Relaxed structures from a DFT study of interstitial O near the interface of Al2O3 on GaN(0001)

They can include metastable forms and reference structures, such as a clean host or a free molecule. Learned potentials proposed many of the starting structures, and made any amorphous part.

A periodic cell (Al52Ga75H4N75O80, charge +1, net moment 1 μB), relaxed in r2SCAN:
286
Lattice="11.4785 0 0 -0.4415 11.47 0 -0.3313 -0.3754 23.6772" pbc="T T T"
N 7.874 5.466 0.003
N 0.793 10.08 0.033
N 8.745 2.444 0.097
N 2.516 3.996 0.069
N 10.951 4.779 0.112
N 4.726 6.248 0.121
N 6.542 0.181 0.209
N 0.335 1.681 0.181
N 1.683 7.056 0.247
N 6.963 8.541 0.164
N 3.897 9.36 0.17
N 10.052 7.82 0.277
N 9.16 10.888 0.268
Ga 5.153 1.482 0.66
Ga 2.156 2.186 0.688
Ga 7.355 3.714 0.651
Ga 4.301 4.455 0.723
Ga 6.539 6.686 0.678
Ga 2.541 10.622 0.734
Ga 8.304 0.726 0.838
Ga 10.476 3.003 0.755
Ga 1.221 5.236 0.788
Ga 9.575 5.993 0.784
Ga 3.483 7.565 0.794
Ga 0.345 8.351 0.826
Ga 8.716 9.087 0.841
Ga 5.651 9.848 0.77
Ga 10.971 11.334 0.786
N 6.505 6.685 2.625
N 5.183 1.43 2.655
N 2.109 2.19 2.662
N 10.503 2.969 2.712
N 7.396 3.698 2.657
N 4.292 4.467 2.691
N 1.224 5.262 2.735
N 9.606 6.012 2.745
N 3.442 7.559 2.743
N 5.644 9.86 2.732
N 2.544 10.612 2.707
N 10.953 11.367 2.732
N 8.291 0.677 2.771
N 0.347 8.325 2.768
N 8.724 9.086 2.788
Ga 6.933 8.492 3.024
Ga 3.43 0.931 3.335
Ga 0.353 1.694 3.348
Ga 5.635 3.206 3.314
Ga 2.536 3.964 3.343
Ga 7.843 5.46 3.326
Ga 4.742 6.241 3.323
Ga 6.512 0.191 3.36
Ga 8.734 2.47 3.358
Ga 10.941 4.746 3.378
Ga 1.673 7.04 3.382
Ga 10.052 7.795 3.386
Ga 3.874 9.35 3.363
Ga 0.795 10.108 3.395
Ga 9.182 10.883 3.394
O 6.818 8.019 4.887
N 6.511 0.273 5.313
N 3.421 0.939 5.302
N 0.36 1.716 5.308
N 8.763 2.452 5.317
N 5.636 3.247 5.282
N 2.514 3.974 5.306
N 10.941 4.762 5.336
N 7.874 5.431 5.29
N 4.703 6.234 5.288
N 1.679 7.045 5.334
N 10.066 7.812 5.346
N 3.881 9.366 5.325
N 0.785 10.107 5.345
N 9.243 10.941 5.345
N 7.097 9.082 5.676
Ga 4.265 4.462 5.927
Ga -0.043 -0.039 6.002
Ga 8.305 0.69 5.977
Ga 5.164 1.501 5.955
Ga 2.102 2.204 5.978
Ga 10.518 2.974 5.979
Ga 7.421 3.671 5.952
Ga 1.222 5.265 5.986
Ga 9.608 6.022 5.973
Ga 6.454 6.471 5.983
Ga 3.443 7.569 5.957
Ga 0.374 8.315 5.992
Ga 2.531 10.637 5.98
Ga 8.977 9.198 6.092
Ga 5.498 10.081 6.067
N 8.296 0.676 7.929
N 5.174 1.47 7.902
N 2.103 2.211 7.937
N 10.524 2.961 7.94
N 7.416 3.745 7.901
N 4.314 4.524 7.868
N 9.612 6.033 7.919
N 6.547 6.828 7.855
N 3.434 7.588 7.9
N 0.359 8.319 7.944
N 2.533 10.639 7.927
N -0.063 -0.078 7.957
N 1.221 5.269 7.956
N 8.818 9.117 8
N 5.607 9.929 7.976
Ga 5.634 3.25 8.518
Ga 4.762 6.313 8.5
Ga 6.99 8.647 8.499
Ga 6.516 0.249 8.607
Ga 3.424 0.943 8.596
Ga 0.359 1.686 8.643
Ga 8.746 2.464 8.556
Ga 2.572 3.988 8.553
Ga 10.911 4.754 8.586
Ga 7.858 5.532 8.57
Ga 1.685 7.06 8.585
Ga 10.095 7.782 8.628
Ga 3.843 9.373 8.58
Ga 0.792 10.093 8.628
Ga 9.214 10.921 8.631
N 5.635 3.266 10.438
N 4.789 6.334 10.41
N 6.994 8.675 10.431
N 6.49 0.271 10.541
N 3.401 0.935 10.547
N 8.744 2.464 10.488
N 2.606 3.987 10.508
N 7.819 5.544 10.519
N 3.85 9.382 10.504
N 0.351 1.647 10.632
N 10.88 4.752 10.556
N 1.704 7.038 10.564
N 10.081 7.756 10.564
N 0.803 10.028 10.586
N 9.22 10.907 10.561
Ga 1.228 5.225 11.014
Ga 7.395 3.73 11.06
Ga 4.382 4.57 11.077
Ga 6.518 6.882 11.074
Ga 3.492 7.592 11.105
Ga 8.778 9.118 11.102
Ga 5.638 9.93 11.069
Ga 8.284 0.69 11.212
Ga 5.14 1.54 11.194
Ga 2.128 2.225 11.213
Ga 10.481 2.938 11.154
Ga 2.538 10.623 11.225
Ga 9.542 6.024 11.291
Ga 0.35 8.247 11.275
Ga -0.502 11.285 11.32
H 8.32 0.643 12.742
O 1.106 5.04 12.84
O 6.597 7.397 12.831
O 7.319 3.376 12.879
O 4.787 4.799 12.909
O 3.887 7.505 12.898
O 9.081 8.971 12.927
O 5.347 9.992 12.882
O 4.765 1.977 12.957
O 1.835 2.465 13.045
O 10.397 3.011 13.083
O 9.036 6.132 13.137
O -0.237 10.717 13.103
O 2.566 10.842 13.101
O 0.234 7.863 13.173
Al 8.152 7.679 13.672
Al 5.607 3.334 13.752
Al 0.512 3.6 13.799
Al 5.306 8.377 13.814
Al 8.731 2.905 13.89
Al 4.029 6.063 13.931
Al 0.841 6.386 13.948
Al 4.175 10.882 13.944
Al 10.577 9.212 14.081
Al 1.14 11.155 14.319
Al 2.859 2.416 14.517
O 8.653 1.337 14.761
O -0.287 5.234 14.827
O 2.429 6.204 14.768
Al 9.341 5.736 14.919
O 6.97 8.622 14.857
O 5.532 0.477 15.003
O 4.117 3.639 14.99
O 4.257 9.415 14.977
O 5.092 6.857 15.064
O 9.649 7.627 15.102
O 0.416 0.797 15.173
O 3.041 0.759 15.221
O 6.645 2.985 15.23
O 8.977 4.018 15.188
O 0.716 9.638 15.238
O 9.444 10.25 15.222
Al 10.145 0.506 15.375
O 1.369 3.156 15.36
Al 7.02 1.179 15.592
O 7.533 5.945 15.653
Al 7.96 9.645 15.947
Al 6.506 7.319 16.132
Al 7.46 4.226 16.291
Al 4.496 0.846 16.494
Al 2.42 6.5 16.515
Al 0.63 1.982 16.631
Al -0.156 5.068 16.631
O 7.248 11.096 16.559
Al 4.344 3.977 16.724
Al 4.072 9.161 16.666
O 10.33 1.44 16.849
O 0.742 6.508 16.895
O 2.588 8.222 16.853
Al 0.977 9.105 16.891
O 9.731 5.827 16.96
Al 9.621 7.612 17.02
O 7.971 8.275 17.087
O 6.14 1.444 17.205
O 3.811 2.379 17.264
O 5.919 4.537 17.37
O 3.229 5.224 17.422
O 5.327 8.054 17.353
O 10.768 8.904 17.434
O -0.007 3.558 17.505
O 3.974 10.758 17.458
O 8.499 3.821 17.773
Al 9.551 2.458 18.026
Al 7.137 0.372 18.078
O 1.517 1.399 18.117
O 1.557 9.859 18.476
Al 9.059 5.361 18.692
O 8.485 1.188 18.76
Al 3.278 2.315 18.945
O 9.694 7.223 19.004
Al 5.069 7.677 19.065
Al 10.267 9.305 19.113
Al 1.528 -0.02 19.205
Al 5.886 4.635 19.198
O 2.125 3.675 19.342
O 5.901 10.796 19.252
O -0.632 11.022 19.303
Al 0.304 3.466 19.379
O 10.703 4.958 19.45
Al 2.916 5.318 19.364
O 4.64 6.013 19.443
O 1.668 6.644 19.45
O 3.745 8.814 19.433
O 8.679 10.122 19.364
Al 4.086 10.657 19.356
O 10.558 2.196 19.498
O 3.389 0.605 19.6
Al 1.938 8.446 19.643
Al 9.86 0.501 19.67
O 4.797 3.266 19.66
O 7.531 5.208 19.7
Al -0.196 6.665 19.809
O 6.499 8.091 19.935
Al 7.107 9.687 19.862
O 0.11 8.505 20.077
O 1.575 -0.284 21.138
O 6.728 2.077 21.338
O 0.529 3.608 21.305
O 3.022 5.13 21.287
O 3.976 10.625 21.324
O 9.324 0.626 21.405
Al 5.231 2.929 21.533
O 5.802 4.761 21.517
O 2.033 8.642 21.467
O 3.401 2.282 21.555
O 8.964 3.844 21.562
Al 7.604 5.116 21.624
O 10.79 6.311 21.553
O 7.235 9.753 21.638
Al 3.16 0.456 21.667
O 8.018 6.912 21.726
O 4.833 7.643 21.742
O 10.024 9.255 21.739
Al 0.472 9.585 21.756
Al 8.348 2.125 21.881
Al 2.226 3.634 21.853
Al 10.606 4.51 21.9
Al 4.465 5.891 21.93
Al 6.632 8.062 21.875
Al 3.659 9.001 21.987
Al 9.632 7.516 22.125
Al 8.765 10.475 22.123
H -0.018 1.285 22.837
H 6.248 -0.205 22.864
H 1.344 6.708 22.903
N 3.089 0.503 23.648
N 5.258 2.857 23.639

A periodic cell (Al52Ga75H4N75O80, charge +1, net moment 1 μB), relaxed in r2SCAN:
286
Lattice="11.4785 0 0 -0.4415 11.47 0 -0.3313 -0.3754 23.6772" pbc="T T T"
N 7.86 5.501 0.045
N 8.738 2.467 0.105
N 2.523 4.024 0.072
N 10.953 4.797 0.118
N 6.973 8.549 0.145
N 6.538 0.194 0.205
N 0.329 1.7 0.175
N 4.752 6.269 0.163
N 1.683 7.074 0.235
N 3.901 9.385 0.181
N 10.045 7.838 0.289
N 9.142 10.893 0.276
Ga 2.501 10.669 0.647
Ga 5.148 1.493 0.653
Ga 2.149 2.215 0.682
Ga 7.349 3.74 0.665
Ga 4.308 4.474 0.745
Ga 8.296 0.745 0.838
Ga 10.472 3.022 0.757
Ga 1.223 5.259 0.794
Ga 9.576 6.009 0.795
Ga 6.553 6.747 0.761
Ga 3.48 7.574 0.786
Ga 0.345 8.369 0.815
Ga 5.691 9.847 0.762
Ga 10.953 11.352 0.774
Ga 8.693 9.09 0.873
N 2.45 10.704 2.581
N 5.172 1.437 2.656
N 2.094 2.235 2.656
N 10.496 2.991 2.713
N 7.389 3.731 2.673
N 4.306 4.501 2.713
N 1.233 5.297 2.743
N 6.53 6.785 2.749
N 3.452 7.597 2.734
N 5.685 9.864 2.717
N 10.924 11.396 2.72
N 8.276 0.703 2.77
N 9.613 6.022 2.75
N 0.361 8.343 2.758
N 8.728 9.092 2.817
Ga 3.834 9.47 3.099
Ga 3.404 0.96 3.318
Ga 0.343 1.714 3.343
Ga 5.634 3.211 3.323
Ga 6.959 8.562 3.313
Ga 6.499 0.19 3.352
Ga 8.726 2.493 3.358
Ga 2.542 3.997 3.352
Ga 10.951 4.762 3.378
Ga 7.85 5.489 3.352
Ga 4.752 6.286 3.361
Ga 1.698 7.077 3.393
Ga 10.077 7.799 3.378
Ga 0.767 10.136 3.373
Ga 9.166 10.9 3.382
N 3.573 9.789 4.935
N 6.54 0.14 5.312
N 3.373 1.007 5.287
N 0.326 1.704 5.309
N 8.745 2.467 5.319
N 5.66 3.157 5.289
N 2.533 4.003 5.317
N 10.951 4.749 5.336
N 7.872 5.496 5.309
N 4.802 6.175 5.318
N 10.108 7.778 5.334
O 7.14 8.517 5.339
N 0.657 10.128 5.323
N 9.142 10.876 5.339
N 1.704 7.049 5.353
N 4.358 8.893 5.561
Ga 5.163 1.391 5.945
Ga 4.328 4.405 5.934
Ga 11.332 -0.049 5.998
Ga 8.29 0.702 5.973
Ga 2.068 2.244 5.978
Ga 10.504 2.972 5.982
Ga 7.407 3.708 5.955
Ga 1.219 5.262 5.998
Ga 9.629 6.008 5.977
Ga 6.534 6.685 5.973
Ga 0.385 8.323 5.995
Ga 8.906 9.091 6.006
Ga 5.866 9.872 6.039
Ga 2.343 10.759 5.968
Ga 3.454 7.336 6.094
N 8.303 0.661 7.92
N 5.181 1.413 7.891
N 2.096 2.186 7.938
N 10.522 2.941 7.942
N 7.418 3.722 7.903
N 4.324 4.472 7.877
N 9.616 6.007 7.923
N 6.552 6.802 7.889
N 0.363 8.295 7.947
N 8.787 9.073 7.926
N 5.701 9.864 7.942
N 2.537 10.602 7.888
N -0.074 -0.104 7.951
N 1.218 5.241 7.968
N 3.422 7.491 8.001
Ga 5.642 3.198 8.514
Ga 4.793 6.244 8.541
Ga 3.881 9.326 8.498
Ga 6.531 0.201 8.587
Ga 3.426 0.911 8.583
Ga 0.351 1.66 8.643
Ga 8.748 2.442 8.556
Ga 2.575 3.959 8.56
Ga 10.911 4.729 8.596
Ga 7.86 5.503 8.573
Ga 1.662 7.024 8.632
Ga 10.089 7.764 8.608
Ga 7.017 8.581 8.56
Ga 0.793 10.066 8.624
Ga 9.202 10.875 8.6
N 5.64 3.231 10.435
N 4.806 6.292 10.444
N 3.866 9.361 10.449
N 6.499 0.235 10.519
N 3.405 0.907 10.533
N 8.748 2.434 10.488
N 2.608 3.958 10.516
N 7.827 5.514 10.526
N 7.007 8.639 10.471
N 9.224 10.87 10.535
N 0.351 1.622 10.632
N 10.884 4.727 10.565
N 1.7 7.011 10.596
N 10.081 7.738 10.552
N 0.81 10.005 10.58
Ga 1.232 5.195 11.028
Ga 7.399 3.699 11.06
Ga 4.385 4.529 11.092
Ga 6.528 6.841 11.107
Ga 3.504 7.575 11.085
Ga 8.788 9.095 11.116
Ga 5.638 9.904 11.063
Ga 8.29 0.654 11.199
Ga 5.15 1.502 11.179
Ga 2.13 2.193 11.214
Ga 10.481 2.913 11.159
Ga 2.552 10.592 11.206
Ga 9.547 6.004 11.292
Ga 0.348 8.227 11.281
Ga -0.5 11.259 11.308
H 8.328 0.589 12.729
O 4.786 1.931 12.944
O 7.319 3.353 12.878
O 4.784 4.771 12.925
O 1.106 5.016 12.852
O 6.597 7.377 12.856
O 3.896 7.507 12.886
O 9.085 8.957 12.936
O 5.336 9.992 12.873
O 1.834 2.44 13.047
O 10.396 2.994 13.089
O 9.043 6.124 13.139
O -0.241 10.701 13.097
O 2.562 10.827 13.084
O 0.229 7.847 13.177
Al 8.154 7.669 13.687
Al 5.605 3.298 13.754
Al 0.509 3.58 13.803
Al 5.303 8.385 13.816
Al 8.727 2.897 13.897
Al 4.038 6.068 13.919
Al 4.169 10.897 13.939
Al 0.844 6.371 13.951
Al 10.578 9.2 14.087
Al 1.139 11.137 14.31
Al 2.845 2.393 14.528
O 8.655 1.324 14.754
O -0.286 5.225 14.834
O 2.439 6.196 14.759
Al 9.347 5.729 14.92
O 6.968 8.627 14.861
O 5.539 0.472 15.01
O 4.122 3.586 14.994
O 4.253 9.423 14.971
O 5.085 6.859 15.068
O 9.649 7.62 15.105
O 3.049 0.734 15.212
O 0.42 0.781 15.179
O 6.657 2.976 15.227
O 8.98 4.013 15.191
O 0.713 9.622 15.233
O 9.444 10.243 15.227
Al 10.147 0.5 15.376
O 1.365 3.141 15.364
Al 7.027 1.172 15.596
O 7.536 5.946 15.649
Al 7.959 9.646 15.954
Al 6.505 7.32 16.131
Al 7.461 4.224 16.289
Al 4.501 0.844 16.499
Al 2.431 6.501 16.505
Al 0.625 1.978 16.639
Al -0.151 5.075 16.639
O 7.254 11.099 16.568
Al 4.339 3.964 16.721
Al 4.074 9.166 16.661
O 10.326 1.449 16.844
O 0.749 6.519 16.88
O 2.595 8.222 16.85
Al 0.977 9.092 16.89
O 9.735 5.828 16.968
Al 9.621 7.612 17.022
O 7.971 8.272 17.089
O 6.143 1.447 17.208
O 3.807 2.37 17.276
O 5.918 4.534 17.357
O 3.226 5.217 17.413
O 5.331 8.064 17.35
O 10.766 8.904 17.437
O -0.005 3.564 17.512
O 3.975 10.759 17.46
O 8.498 3.827 17.776
Al 9.554 2.466 18.029
Al 7.141 0.378 18.085
O 1.507 1.401 18.122
O 1.555 9.86 18.472
Al 9.057 5.365 18.699
O 8.486 1.2 18.765
Al 3.291 2.329 18.965
O 9.694 7.23 19.01
Al 5.069 7.683 19.06
Al 10.254 9.304 19.116
Al 1.52 -0.019 19.2
Al 5.889 4.645 19.181
O 5.899 10.803 19.253
O -0.641 11.021 19.305
Al 0.306 3.473 19.386
O 2.13 3.687 19.352
Al 2.923 5.33 19.367
O 4.645 6.017 19.421
O 3.747 8.818 19.432
O 8.668 10.131 19.352
Al 4.087 10.661 19.355
O 10.559 2.202 19.505
O 10.7 4.965 19.461
O 1.666 6.651 19.451
O 3.394 0.614 19.602
Al 1.942 8.453 19.644
Al 9.855 0.507 19.677
O 4.809 3.281 19.659
O 7.527 5.214 19.703
Al -0.199 6.674 19.819
O 6.498 8.093 19.935
Al 7.101 9.692 19.861
O 0.11 8.514 20.08
O 1.574 -0.273 21.123
O 6.724 2.089 21.346
O 0.531 3.625 21.313
O 3.036 5.155 21.299
O 3.976 10.633 21.32
O 9.315 0.634 21.412
O 3.404 2.309 21.535
Al 5.233 2.95 21.537
O 5.801 4.776 21.537
O 2.034 8.656 21.466
Al 3.162 0.478 21.64
O 8.957 3.863 21.581
Al 7.597 5.132 21.638
O 10.787 6.328 21.562
O 7.221 9.762 21.635
O 8.019 6.916 21.726
O 4.829 7.649 21.747
O 9.999 9.262 21.721
Al 0.457 9.594 21.729
Al 8.342 2.138 21.889
Al 2.231 3.658 21.856
Al 10.604 4.527 21.906
Al 6.631 8.066 21.873
Al 4.476 5.902 21.971
Al 3.661 9.013 21.991
Al 9.623 7.529 22.135
Al 8.747 10.48 22.13
H -0.025 1.308 22.831
H 6.244 -0.191 22.86
H 1.341 6.721 22.892
N 3.085 0.546 23.609
N 5.255 2.873 23.65
N 0.431 9.719 23.67

A periodic cell (Al52Ga75H4N75O80), relaxed in r2SCAN:
286
Lattice="11.4785 0 0 -0.4415 11.47 0 -0.3313 -0.3754 23.6772" pbc="T T T"
N 7.844 5.491 0.032
N 0.78 10.083 0.032
N 8.739 2.442 0.083
N 2.509 4.004 0.08
N 10.939 4.785 0.128
N 4.726 6.264 0.145
N 6.955 8.562 0.135
N 6.53 0.172 0.22
N 0.324 1.684 0.19
N 1.667 7.06 0.246
N 3.895 9.365 0.181
N 10.031 7.824 0.294
N 9.146 10.879 0.284
Ga 7.335 3.708 0.619
Ga 5.144 1.477 0.658
Ga 2.145 2.192 0.699
Ga 4.301 4.468 0.737
Ga 6.528 6.761 0.738
Ga 2.532 10.624 0.737
Ga 8.291 0.726 0.844
Ga 10.461 3.005 0.765
Ga 1.21 5.243 0.805
Ga 9.558 5.999 0.809
Ga 3.464 7.574 0.807
Ga 0.328 8.354 0.836
Ga 5.659 9.829 0.82
Ga 10.955 11.333 0.798
Ga 8.674 9.075 0.893
N 5.164 1.427 2.645
N 7.362 3.655 2.59
N 2.098 2.204 2.67
N 10.489 2.973 2.721
N 4.298 4.49 2.701
N 1.21 5.268 2.748
N 6.489 6.807 2.684
N 3.414 7.571 2.742
N 2.527 10.623 2.699
N 10.943 11.375 2.74
N 8.281 0.678 2.771
N 9.564 5.997 2.772
N 0.336 8.33 2.767
N 8.715 9.077 2.819
N 5.636 9.857 2.753
Ga 7.744 5.44 3.218
Ga 3.417 0.934 3.334
Ga 5.618 3.195 3.313
Ga 4.736 6.282 3.347
Ga 6.497 0.184 3.358
Ga 0.342 1.699 3.36
Ga 8.713 2.474 3.355
Ga 2.539 3.978 3.352
Ga 10.919 4.751 3.388
Ga 1.657 7.053 3.395
Ga 10.044 7.788 3.425
Ga 6.942 8.565 3.404
Ga 3.858 9.361 3.364
Ga 0.787 10.114 3.398
Ga 9.172 10.874 3.401
N 7.349 5.289 5.095
N 6.515 0.2 5.311
N 3.418 0.948 5.295
N 0.344 1.704 5.32
N 8.756 2.45 5.318
N 5.606 3.183 5.275
N 2.557 3.976 5.312
N 10.995 4.741 5.349
N 4.663 6.318 5.297
N 1.654 7.058 5.348
N 6.927 8.633 5.344
N 3.856 9.377 5.321
N 0.818 10.167 5.34
N 9.187 10.873 5.349
O 8.324 6.356 5.401
N 10.2 7.93 5.364
Ga 5.168 1.438 5.948
Ga 4.329 4.504 5.912
Ga 6.415 6.851 5.943
Ga 11.389 -0.074 5.993
Ga 8.295 0.663 5.959
Ga 2.104 2.205 5.973
Ga 10.511 2.967 5.991
Ga 7.368 3.62 5.969
Ga 1.288 5.258 5.993
Ga 3.402 7.597 5.957
Ga 0.429 8.412 6.012
Ga 8.745 9.07 5.971
Ga 5.621 9.899 5.956
Ga 2.56 10.662 5.979
Ga 9.979 6.16 6.1
N 8.305 0.671 7.915
N 5.188 1.457 7.898
N 2.109 2.205 7.938
N 7.442 3.736 7.901
N 4.333 4.514 7.862
N 6.55 6.809 7.874
N 3.439 7.585 7.909
N 8.78 9.085 7.927
N 5.641 9.889 7.908
N 2.551 10.644 7.93
N -0.062 -0.092 7.953
N 10.536 2.956 7.952
N 1.247 5.265 7.968
N 9.689 6.033 7.985
N 0.383 8.335 7.966
Ga 5.651 3.241 8.506
Ga 2.597 3.979 8.548
Ga 7.878 5.54 8.52
Ga 4.779 6.302 8.488
Ga 6.989 8.618 8.505
Ga 3.876 9.373 8.547
Ga 6.524 0.207 8.558
Ga 3.438 0.943 8.592
Ga 0.365 1.669 8.636
Ga 8.758 2.447 8.552
Ga 10.952 4.733 8.626
Ga 1.698 7.064 8.595
Ga 10.1 7.823 8.625
Ga 0.814 10.104 8.632
Ga 9.205 10.879 8.577
N 5.652 3.263 10.429
N 4.798 6.326 10.41
N 7.004 8.669 10.44
N 6.503 0.254 10.505
N 3.416 0.935 10.547
N 8.757 2.455 10.487
N 2.62 3.979 10.511
N 7.84 5.542 10.495
N 3.867 9.382 10.488
N 9.231 10.892 10.527
N 0.364 1.639 10.635
N 10.903 4.74 10.586
N 1.714 7.034 10.577
N 10.093 7.769 10.567
N 0.821 10.031 10.593
Ga 7.412 3.732 11.046
Ga 1.251 5.221 11.025
Ga 4.397 4.563 11.071
Ga 6.533 6.871 11.06
Ga 3.509 7.592 11.092
Ga 8.783 9.119 11.1
Ga 5.65 9.925 11.058
Ga 8.293 0.672 11.181
Ga 5.167 1.529 11.169
Ga 2.141 2.219 11.218
Ga 10.491 2.925 11.159
Ga 2.557 10.623 11.218
Ga 9.553 6.025 11.275
Ga 0.363 8.25 11.274
Ga -0.498 11.277 11.305
H 8.326 0.613 12.714
O 6.6 7.384 12.827
O 4.814 1.948 12.938
O 7.329 3.387 12.872
O 4.78 4.786 12.914
O 1.122 5.037 12.853
O 3.892 7.507 12.893
O 9.081 8.974 12.93
O 5.357 9.99 12.876
O 1.841 2.465 13.057
O 10.401 3.004 13.091
O 9.043 6.133 13.132
O -0.239 10.717 13.099
O 2.573 10.848 13.103
O 0.237 7.865 13.179
Al 5.611 3.321 13.74
Al 8.153 7.676 13.663
Al 0.509 3.601 13.8
Al 5.311 8.372 13.805
Al 8.729 2.907 13.888
Al 4.03 6.065 13.923
Al 4.188 10.879 13.931
Al 0.844 6.387 13.951
Al 10.577 9.214 14.076
Al 1.14 11.161 14.313
Al 2.834 2.421 14.549
O 8.646 1.334 14.751
O -0.291 5.237 14.826
O 2.433 6.208 14.77
Al 9.34 5.736 14.915
O 6.971 8.619 14.852
O 5.52 0.474 15.009
O 4.117 3.615 14.996
O 4.262 9.413 14.971
O 5.094 6.853 15.059
O 9.65 7.625 15.103
O 0.406 0.804 15.164
O 3.021 0.767 15.238
O 6.648 2.983 15.224
O 8.98 4.016 15.19
O 0.716 9.649 15.24
O 9.442 10.248 15.222
Al 10.137 0.506 15.367
O 1.35 3.165 15.375
Al 7.013 1.177 15.587
O 7.531 5.941 15.652
Al 7.958 9.643 15.944
Al 6.505 7.318 16.128
Al 7.46 4.223 16.293
Al 4.485 0.845 16.498
Al 2.417 6.495 16.518
Al 0.614 1.973 16.637
Al -0.164 5.057 16.631
O 7.242 11.095 16.554
Al 4.344 3.97 16.729
Al 4.068 9.159 16.66
O 10.317 1.427 16.849
O 2.58 8.223 16.846
O 0.744 6.484 16.906
Al 0.978 9.12 16.894
O 9.727 5.827 16.961
Al 9.621 7.611 17.019
O 7.969 8.272 17.082
O 6.136 1.445 17.202
O 3.805 2.377 17.278
O 5.324 8.053 17.348
O 5.92 4.53 17.372
O 3.23 5.22 17.419
O 10.771 8.901 17.433
O -0.04 3.545 17.511
O 3.967 10.755 17.454
O 8.497 3.821 17.775
Al 9.559 2.463 18.026
Al 7.136 0.374 18.075
O 1.501 1.393 18.115
O 1.553 9.862 18.478
Al 9.053 5.364 18.695
O 8.482 1.194 18.758
Al 3.279 2.323 18.964
O 9.691 7.23 19.002
Al 5.063 7.68 19.064
Al 10.258 9.299 19.115
Al 1.52 -0.019 19.209
Al 5.882 4.642 19.205
O 5.894 10.8 19.247
O 2.113 3.682 19.336
O 8.669 10.123 19.338
O -0.641 11.017 19.303
Al 0.293 3.473 19.392
O 10.697 4.965 19.447
Al 2.915 5.319 19.372
O 4.636 6.016 19.428
O 3.738 8.816 19.42
Al 4.079 10.657 19.356
O 10.554 2.194 19.508
O 1.666 6.646 19.459
O 3.382 0.606 19.594
Al 9.85 0.496 19.67
O 4.788 3.276 19.664
O 7.527 5.214 19.702
Al 1.935 8.449 19.651
Al -0.203 6.669 19.818
O 6.493 8.097 19.931
Al 7.102 9.692 19.858
O 0.107 8.506 20.079
O 1.565 -0.281 21.135
O 6.723 2.095 21.327
O 0.521 3.626 21.313
O 3.028 5.13 21.294
O 3.966 10.626 21.321
O 9.314 0.62 21.402
O 3.378 2.285 21.538
Al 5.221 2.937 21.542
O 5.794 4.773 21.516
O 2.031 8.652 21.47
O 8.954 3.858 21.574
Al 7.592 5.131 21.644
O 10.774 6.319 21.559
O 7.23 9.764 21.627
Al 3.148 0.458 21.673
O 8.011 6.92 21.722
O 4.821 7.646 21.734
O 10.011 9.257 21.736
Al 0.463 9.589 21.763
Al 8.343 2.127 21.876
Al 2.218 3.642 21.87
Al 10.595 4.521 21.923
Al 6.623 8.074 21.879
Al 4.463 5.898 21.961
Al 3.656 9.007 22.007
Al 9.617 7.522 22.146
Al 8.753 10.474 22.143
H -0.03 1.287 22.846
H 6.238 -0.235 22.876
H 1.327 6.708 22.903
N 3.075 0.508 23.643
N 5.233 2.857 23.615
